Calculated properties

[r²SCAN+rVV10] MoS2 in P63/mmc, 2H polytype, in shear on (0001) along [2-1-10], other stresses relaxed: gap between the layers (at 0% shear strain) = 3.103 Å, gap between the layers (at 1.4% shear strain) = 3.104 Å, gap between the layers (at 3.5% shear strain) = 3.118 Å, gap between the layers (at 5.2% shear strain) = 3.136 Å, gap between the layers (at 6.1% shear strain) = 3.147 Å, gap between the layers (at 7% shear strain) = 3.162 Å
[r²SCAN+rVV10] C in P6₃/mmc, graphite-type, shear plane (0001), shear direction [11̄00], all other σ_ij = 0: gap between the layers (at 0% shear strain) = 3.333 Å, gap between the layers (at 1.4% shear strain) = 3.334 Å, gap between the layers (at 3.5% shear strain) = 3.337 Å, gap between the layers (at 5.2% shear strain) = 3.338 Å, gap between the layers (at 6.1% shear strain) = 3.341 Å, gap between the layers (at 6.6% shear strain) = 3.343 Å
[r²SCAN+rVV10] Sb₂Te₃ in R3̄m, tetradymite structure, [101̄0] tension, transverse and shear stresses relaxed: gap between the layers (at 0% tensile strain) = 2.976 Å, gap between the layers (at 1% tensile strain) = 2.965 Å, gap between the layers (at 2.5% tensile strain) = 2.935 Å, gap between the layers (at 5% tensile strain) = 2.869 Å